DFT results

crystal	space group	case	functional	remark	result	measured
AgInSe₂	P4₂/m, #84	[100] axis strained uniaxially by -0.5%	HSE06 hybrid DFT	-	cell parameter along the c axis 6.889 Å; crystal density 4.142 g/cm^3; mean nearest-neighbor separation 2.523 Å; minimum distance from Ag to its nearest neighbors 2.490 Å; longest Ag–neighbour distance in the first coordination sphere 2.492 Å; mean strain normal to the load axis -0.055 %	unstrained AgInSe2 (chalcopyrite, I-42d): density 5.81 g/cm³ (X-ray)
MnAu₂	I4/mmm, #139	-	DFT (PBEsol)	doubtful	cell parameter along the c axis 8.613 Å	a = 3.369, c = 8.756 Å (tetragonal)
Sr₄Ir₄Ga₂SiGe	I4mm, #107	[100] axis strained uniaxially by +1.2%	r2SCAN meta-GGA	-	cell parameter along the c axis 15.20 Å; crystal density 8.036 g/cm^3; mean nearest-neighbor separation 2.697 Å; minimum distance from Si to its nearest neighbors 2.398 Å; longest Si–neighbour distance in the first coordination sphere 2.398 Å; mean strain normal to the load axis -0.420 %	-
ordered Hg₀.₄Cd₀.₆Te	R3m, #160	ε_biax = +1% in the (112̄0) plane	HSE06 hybrid DFT	-	cell parameter along the c axis 57.36 Å; crystal density 6.393 g/cm^3; mean nearest-neighbor separation 2.848 Å; minimum distance from Cd to its nearest neighbors 2.847 Å; longest Cd–neighbour distance in the first coordination sphere 2.864 Å; lattice strain Δd/d0 of the (112̄0) planes -0.832 %	-
CdCl₂	R3̄m, #166	-	rev-vdW-DF2	doubtful	cell parameter along the c axis 17.40 Å	a = 3.85, c = 17.46 Å (CdCl2 type)
α-PbO	P4/nmm, #129	[100] axis strained uniaxially by +2%	r²SCAN+rVV10	-	cell parameter along the c axis 5.010 Å; crystal density 9.347 g/cm^3; mean nearest-neighbor separation 2.304 Å; minimum distance from Pb to its nearest neighbors 2.304 Å; longest Pb–neighbour distance in the first coordination sphere 2.328 Å; mean strain normal to the load axis -0.986 %	unstrained PbO (litharge, tetragonal, P4/nmm): density 9.334 g/cm³ (X-ray); unstrained PbO (red PbO, P4/nmm): c = 4.988 Å
FeCo₅Ga₄	P4/mmm, #123	ε_biax = +0.8% in the (100) plane	DFT (PBEsol)	-	cell parameter along the c axis 14.26 Å; crystal density 9.127 g/cm^3; mean nearest-neighbor separation 2.451 Å; minimum distance from Fe to its nearest neighbors 2.420 Å; longest Fe–neighbour distance in the first coordination sphere 2.420 Å; lattice strain Δd/d0 of the (100) planes -0.996 %	-
CoMn	P3m1	-2.4% biaxial strain in the (10-10) plane	DFT (PBEsol)	-	cell parameter along the c axis 7.694 Å; crystal density 9.568 g/cm^3; mean nearest-neighbor separation 2.374 Å; minimum distance from Mn to its nearest neighbors 2.370 Å; longest Mn–neighbour distance in the first coordination sphere 2.462 Å; lattice strain Δd/d0 of the (101̄0) planes 1.810 %	-
Mg₂AgAlTe₄	I4̄2m, #121	ε_biax = -1.5% in the (100) plane	HSE06 hybrid DFT	-	cell parameter along the c axis 12.29 Å; crystal density 4.518 g/cm^3; mean nearest-neighbor separation 2.684 Å; minimum distance from Te to its nearest neighbors 2.619 Å; longest Te–neighbour distance in the first coordination sphere 2.824 Å; lattice strain Δd/d0 of the (100) planes 1.898 %	-
Zr3S2SeTe3	R3	-	r²SCAN+D3(BJ)	doubtful: two programs disagree under rev-vdW-DF2	cell parameter along the c axis 19.21 Å	-
TlSe-type In₀.₅Ga₀.₅Te	-	[100] axis strained uniaxially by +3%	r2SCAN meta-GGA	-	cell parameter along the c axis 6.759 Å; crystal density 5.819 g/cm^3; mean nearest-neighbor separation 2.835 Å; minimum distance from Te to its nearest neighbors 2.654 Å; longest Te–neighbour distance in the first coordination sphere 2.654 Å; mean strain normal to the load axis -0.715 %	-
3R-GaSe	-	[112̄0] axis strained uniaxially by +1%	HSE06+D3	-	cell parameter along the c axis 24.43 Å; crystal density 4.915 g/cm^3; mean nearest-neighbor separation 2.453 Å; minimum distance from Se to its nearest neighbors 2.457 Å; longest Se–neighbour distance in the first coordination sphere 2.465 Å	unstrained GaSe (hexagonal): density 5.03 g/cm³ (300 K); unstrained GaSe (hexagonal, c = 23.86 polytype, R3m): a = 3.74, c = 23.86 Å